MS-PBEl run on La6CoRhC8 (space group P-1, #2) finished: E_f = -0.3 eV atom⁻¹
DFT-PBEsol run on ZrPdNiSn (space group F-43m, #216) finished: E_f = -0.6 eV atom⁻¹
SevenNet-l3i5 (machine-learned potential) run on Ca4La3YIr4Zn4 (space group C2) finished: E_f = -0.5 eV atom⁻¹
SevenNet-l3i5 (machine-learned potential) run on Sr3CoC3PN2 (space group Pm, #6) finished: E_f = -0.5 eV atom⁻¹
DFT-HSE06 run on Na3Ce2C4O12F (space group P6_3/mmc, #194) (remark: doubtful: it includes the strain energy of another functional's geometry) finished: E_f = -2.3 eV atom⁻¹
vdW-DF-C09 run on SrCaSCl2 (space group P2/m, #10) finished: E_f = -2.7 eV atom⁻¹
DFT-r2SCAN run on ordered Sn0.5Si0.5O2 (space group Pmmm, #47) finished: E_f = -2.1 eV atom⁻¹
DFT (LDA) run on ScGeTe4 (space group Cmc2_1, #36) (remark: doubtful: it includes the strain energy of another functional's geometry) finished: E_f = -0.5 eV atom⁻¹
vdW-DF-C09 run on BaIrO4 (space group C2/c, #15) (remark: doubtful: it includes the strain energy of another functional's geometry) finished: E_f = -1.7 eV atom⁻¹
PET-OMat-S (machine-learned potential) run on V2Mo3Cr4 (space group P-3m1) finished: E_f = 0.0 eV atom⁻¹
SevenNet-0 (machine-learned potential) run on tetragonal YNbO4 finished: E_f = -3.1 eV atom⁻¹
DFT (LDA) run on SnSe (space group P21/m), sheet, 1 layer finished: E_f = -0.3 eV atom⁻¹
rVV10 run on Bi5SbS4Te5 (space group Cm, #8), two-dimensional structure, 1 ML finished: E_f = -0.2 eV atom⁻¹
vdW-DF2 run on TiCuSb (space group I4/mmm, #139) finished: E_f = -0.1 eV atom⁻¹
DFT-PBEsol run on CeCoC2 (space group Cc, #9) finished: E_f = -0.3 eV atom⁻¹
DFT-HSE06 run on CaPt2AlSi (space group P4/nmm, #129) (remark: doubtful: it includes the strain energy of another functional's geometry) finished: E_f = -1.1 eV atom⁻¹
DFT-HSE06 run on PtCu2 (space group P-3m1) (remark: doubtful: it includes the strain energy of another functional's geometry) finished: E_f = -0.1 eV atom⁻¹
DFT-HSE06 run on FrZnBi (space group P-6m2, #187) (remark: doubtful: it includes the strain energy of another functional's geometry) finished: E_f = -0.3 eV atom⁻¹
DFT-PBEsol run on Ti8Mo4NiRh3 (space group Pm-3m) finished: E_f = -0.5 eV atom⁻¹
SCAN+rVV10 run on ordered Sn0.25Ge0.5Si0.25Te2 (space group P-4, #81) (remark: doubtful: it includes the strain energy of another functional's geometry) finished: E_f = 0.0 eV atom⁻¹
DFT-PBEsol run on RaCd2As2 (space group P-3m1, #164) finished: E_f = -0.6 eV atom⁻¹
DFT-r2SCAN run on ordered Al0.8In0.2As0.4Sb0.6 (space group Cm, #8) finished: E_f = -0.4 eV atom⁻¹
DFT-PBEsol run on Fe2PtPd (space group P4/mmm) finished: E_f = -0.1 eV atom⁻¹
SCAN run on Sr2Sc2O5 (space group C2/m, #12) (remark: doubtful: it includes the strain energy of another functional's geometry) finished: E_f = -3.5 eV atom⁻¹
DFT (LDA) run on Fe5CoRh2 (space group I4/mmm, #139) finished: E_f = 0.1 eV atom⁻¹
DFT-PBEsol run on BaSrPdAg (space group F-43m, #216) finished: E_f = -0.3 eV atom⁻¹
DFT-PBEsol run on ordered In0.5Ga0.5P0.25Sb0.75 (space group P3m1, #156) finished: E_f = -0.1 eV atom⁻¹
DFT-r2SCAN run on AgAu5Ge2 (space group Amm2, #38) (remark: doubtful: it includes the strain energy of another functional's geometry) finished: E_f = 0.1 eV atom⁻¹
MACE-MPA-0 (machine-learned potential) run on ScGa2AlO6 (space group C2/c) finished: E_f = -2.7 eV atom⁻¹
rev-vdW-DF2 run on SnSTe (space group P2_1/c, #14) finished: E_f = -0.2 eV atom⁻¹
DFT (LDA) run on HfZr2PtAuNiAl3 (space group Imm2, #44) (remark: doubtful: it includes the strain energy of another functional's geometry) finished: E_f = -0.8 eV atom⁻¹
DFT (LDA) run on Co2PdNi (space group P-6m2, #187) (remark: doubtful: it includes the strain energy of another functional's geometry) finished: E_f = 0.1 eV atom⁻¹